Simulation summary

When Ca$_{2}$SrSb$_{2}$ [P$\bar{3}$m1, no. 164] is calculated with EV93, the hole mass (harmonic mean over directions) is 0.529 m_e.

We ran rVV10 on Al$_{2}$Zn$_{2}$S$_{2}$Se$_{3}$ [P$\bar{3}$m1, no. 164] and found that its hole mass (harmonic mean over directions) is 0.416 m_e, its shear modulus (Hill average) is 21.40 GPa, its Young's modulus (Hill average) is 55.07 GPa, its elastic constant C11 is 100.5 GPa and its elastic constant C12 is 37.73 GPa.